4H-SiC in P63mc, Re_C defect, 4H polytype, quasi-cubic (k) C site, charge +1, 2 unpaired electrons, Re relaxed off the site, no free-carrier scattering, 1e20 defects/cm³, averaged over directions by r2SCAN + T-matrix and Boltzmann transport (remark: this method missed its lab check on dopants that give free carriers; the defect's scattering is probably a little low; leaves out scattering by the defect's spin or reorientation) -> lattice thermal conductivity κL at 300 K including only the force-constant perturbation of the defect 235 W m-1 K-1
bixbyite In2O3 in Ia-3, Fe on In's site, S6-symmetric In site, charge +1, 4 unpaired electrons, no free-carrier scattering, 1e20 defects/cm³ by HSE06 (partly with r2SCAN force constants) + T-matrix and Boltzmann transport (remark: the same calculation in r2SCAN missed its lab check on dopants that give free carriers; the defect's scattering is probably a little low; leaves out scattering by the defect's spin or reorientation; the change in the bonds probably reaches beyond the atoms calculated) -> lattice thermal conductivity at 300 K with a boundary scattering length of 20 nm 3.50 W m-1 K-1, lattice thermal conductivity at 300 K with a boundary scattering length of 100 nm 5.69 W m-1 K-1, lattice thermal conductivity at 300 K with a boundary scattering length of 1000 nm 9.39 W m-1 K-1
C in Fd-3m, W_C defect, charge +2, W relaxed off the site, no free-carrier scattering by PBEsol (partly with r2SCAN force constants) + T-matrix and Boltzmann transport (remark: the same calculation in r2SCAN missed its lab check on dopants that give free carriers; rough, as it's largely extrapolated to long waves; from a small supercell, whose images affect the defect strongly) -> lattice thermal conductivity at 300 K for a defect concentration of 1 × 10²¹ cm⁻³ 72.6 W m-1 K-1
α-Al2O3, Pt_Al defect, charge -3, Pt relaxed off the site, no free-carrier scattering, 1e20 defects/cm³, averaged over directions by r2SCAN + T-matrix and Boltzmann transport (remark: this method missed its lab check on dopants that give free carriers; the defect's scattering is probably a little low; may not be converged in the phonon mesh) -> lattice thermal conductivity at 300 K with a boundary scattering length of 20 nm 9.08 W m-1 K-1, lattice thermal conductivity at 300 K with a boundary scattering length of 100 nm 12.6 W m-1 K-1, lattice thermal conductivity at 300 K with a boundary scattering length of 1000 nm 16.5 W m-1 K-1
wurtzite BeO in P63mc, B_O defect, charge -3, no free-carrier scattering, 1e20 defects/cm³ by r2SCAN + T-matrix and Boltzmann transport (remark: this method missed its lab check on dopants that give free carriers; the defect's scattering is probably a little low) -> κL (⊥ c, 300 K) 137 W m-1 K-1, κL ∥ c at 300 K 135 W m-1 K-1
wurtzite InN, La_In defect, neutral, 1e20 defects/cm³, averaged over directions by r2SCAN + T-matrix and Boltzmann transport (remark: this method missed its lab check) -> lattice thermal conductivity at 300 K with defect scattering from the mass difference only 108 W m-1 K-1, lattice thermal conductivity κL at 300 K including only the force-constant perturbation of the defect 72.6 W m-1 K-1
β-Si3N4 in P63/m, C_N defect, 2c (on the threefold axis) N site, charge +1, C relaxed off the site, no free-carrier scattering, 1e20 defects/cm³ by HSE06 (partly with r2SCAN force constants) + T-matrix and Boltzmann transport (remark: the same calculation in r2SCAN missed its lab check on dopants that give free carriers; the defect's scattering is probably a little low; this method makes the pure crystal's conductivity far too high) -> κL (⊥ c, 300 K) 105 W m-1 K-1, κL ∥ c at 300 K 209 W m-1 K-1
ZnInGaO4 in R3m, Ce_In defect, ordered model, charge +1, no free-carrier scattering, 1e20 defects/cm³ by HSE06 (partly with r2SCAN force constants) + T-matrix and Boltzmann transport (remark: the same calculation in r2SCAN missed its lab check on dopants that give free carriers; the defect's scattering is probably a little low; the real, disordered material conducts heat much less well) -> κL (⊥ c, 300 K) 25.5 W m-1 K-1, κL ∥ c at 300 K 16.8 W m-1 K-1